DFT results

DFT-r2SCAN run on monoclinic Co5Ir2 [#12] finished: V/N = 12.2 Å3/atom
anisotropic Eliashberg theory in r2SCAN run on orthorhombic La4P3Se [#65] finished: anisotropic Migdal–Eliashberg critical temperature Tc (r²SCAN, SOC-corrected where applicable) = 0.0 K
r2SCAN+U run on tetragonal GaMoO4 [#109] (remark: without LO-TO splitting) finished: highest phonon wavenumber at q = 0 (without LO–TO splitting) = 842 1/cm
r2SCAN+rVV10 run on hexagonal Bi2Si3O9(0001) surface [#176] finished: E_surf = 0.65 J/m2
ensemble Monte Carlo (on r2SCAN's valleys corrected by HSE06) run on orthorhombic LiGaO2 [#33] finished: electron drift velocity reduction from E_peak to 2E_peak = 26 %, electron peak velocity v_peak = 2.19 10⁷ cm/s, E-field to attain 90% of max. electron velocity = 550 kV/cm, MC-simulated electron mobility μn along the applied field = 210 cm2/V·s, electric field at peak electron drift velocity = 750 kV/cm, electron ⟨E⟩ at 300 kV/cm = 0.084 eV
r2SCAN+rVV10 run on orthorhombic Ti2Se [#58] finished: ρ_calc = 6.01 g/cc, decomposition energy (negative if stable) = -26 meV per atom, atomisation energy per atom = 5.14 eV per atom, electronic density of states at the Fermi level N(EF) = 0.64 per eV per atom
r2SCAN with the coupling to phonons run on orthorhombic Ta4SnC2 [#63] finished: linear specific heat coefficient at the r2SCAN level = 10.23 mJ/(mol K²)
DFT-r2SCAN run on Tb4CoAg [F-43m] finished: ratio of the second-largest to the largest principal plasma energy = 1, solar absorptance of a flat surface = 40 %, daylight transmittance at a film thickness of 200 nm = 0.00 %, −ε1/ε2 at 555 nm = 0.21, reflectivity R(λ = 555 nm) = 58 %, reflectivity difference ΔR between polarisations at λ = 555 nm = 0 points